{"compound": "C4H6N2Te4", "space_group": "P-1", "system": "at 1 GPa", "method": "r2SCAN+D3(BJ)", "electron band mass [m0]": 1.07}
{"compound": "HfWN₂", "space_group": "P6̄, No. 174", "system": "(101̄0) plane strained biaxially by -1.6%", "method": "LAK", "calculated energy gap [eV]": 0.0}
{"compound": "Hf₂TaS₂Se₄", "space_group": "P3m1, No. 156", "system": "[0001] axis strained uniaxially by +0.8%", "method": "MS-PBEl", "DOS within ~0.2 eV of EF [states/eV per atom]": 0.291}
{"compound": "H₂CdF₄", "space_group": "C2/m, No. 12", "system": "at a pressure of 2.5 GPa", "method": "hybrid DFT (HSE06)", "electron band mass [m0]": 0.50}